Computed values

| Crystal | Space group | System | Theory | Result |
|---|---|---|---|---|
| BaBiO2Br | I4mm | (100) surface, 6.1 Å film | SCAN | ionization energy 4.93 eV |
| In₃GaTe₂Se₂ | P3m1 | point defect As_Se (next to 3 Ga), 1 out of 8 | PBE+D3(BJ) | substitution energy 0.97 eV |
| Li2NbBiO6 | R3 | neutral Bi vacancy, 40-atom cell | PBEsol | average nearest-neighbor outward relaxation at the defect site 0.277 angstrom; maximum host-atom displacement Δr_max 0.558 angstrom |
| orthorhombic lithium superoxide | - | point defect F_O, 1 out of 16 | PBE | substitution energy -0.32 eV |